Crystal; Symmetry; System; Functional; Result; observed
rhombohedral indium gallium zinc oxide (InGaZnO4); R3m; -; GGA-PBEsol; minimum optical phonon frequency ω_min at the Γ point (imaginary modes negative) 86.72 1/cm; -
trigonal As2Ga3P2Sb; P3m1; at p = 4 GPa; GGA-PBEsol; minimum optical phonon frequency ω_min at the Γ point (imaginary modes negative) -36.65 1/cm; -
tetragonal BaGe3Si; I4mm; -; GGA-PBEsol; minimum optical phonon frequency ω_min at the Γ point (imaginary modes negative) 80.42 1/cm; -
Sr2SiO4; I4/mmm; on the lattice of Ca2SiO4; GGA-PBEsol; "minimum optical phonon frequency ω_min at the Γ point (imaginary modes negative) 172.4 1/cm; mean clamped-ion dielectric constant 3.882; n_∞ (orientational average) 1.970; birefringence (n_e − n_o) 0.014"; unstrained Sr2SiO4 (phase not stated): refractive index = 1.7275 (at 589 nm, least principal value)
chalcopyrite CdSiAs2; I-42d; +1.5% shear strain between [110] and [001]; r²SCAN; minimum optical phonon frequency ω_min at the Γ point (imaginary modes negative) 51.07 1/cm; -
Al2S2ClBr; Cm; +1.2% biaxial strain in the (010) plane; r2SCAN+D3(BJ); minimum optical phonon frequency ω_min at the Γ point (imaginary modes negative) 53.37 1/cm; -
MgCu5; P-62m; -; EAM (force field); minimum optical phonon frequency ω_min at the Γ point (imaginary modes negative) 101.6 1/cm; -
CuAl2-type NiZr2; -; uniaxial [110] strain of +1.5%; EAM (force field); minimum optical phonon frequency ω_min at the Γ point (imaginary modes negative) 96.81 1/cm; -